Task: estimate the r2SCAN+rVV10 result for a C atom (bonded to 3 H and N; one of 6 alike) of intact adsorbed Al(NMe2)3 on a-HfO₂ functionalized with OH at 6.7 groups/nm² (surface concentration Γ = 0.84 nm⁻²) (remark: one small patch, and a learned potential made the glass; at best metastable, as a reacted form is lower).
Answer: shortest C–H bond length 1.09 angstrom, longest C–H bond length 1.10 angstrom, C–N bond length 1.49 angstrom and z − z(top heavy atom of the adsorbate-free surface) 0.0 angstrom

Task: estimate the HSE06 result for a complex of P-site N and Ga-site Zn in 3C-gallium(III) phosphide (charge-state-specific ground-state geometry) (remark: not checked against measurements).
Answer: lowest principal value of the elastic dipole tensor for q = -1, EF = E_VBM (positive = expansive) -12.6 eV, intermediate principal component of the defect elastic dipole in charge state -1, Fermi energy at the valence-band maximum, positive for a defect that expands the host -12.6 eV and largest principal value of the elastic dipole tensor in charge state -1 with the Fermi level at the VBM (positive for lattice expansion) -11.4 eV